{"compound": "K2NaAlGeS5", "space_group": "P1", "method": "r2SCAN", "V/N [Å³ per atom]": 29.9}
{"compound": "ZrTiO4", "space_group": "I41/a", "method": "r2SCAN", "V/N [Å³ per atom]": 10.8}
{"compound": "Sr3PbSeS3", "space_group": "Pm-3m", "method": "r2SCAN+rVV10", "V/N [Å³ per atom]": 27.8}
{"compound": "BeZn2S3", "space_group": "P-4m2", "method": "HSE06", "V/N [Å³ per atom]": 18.0}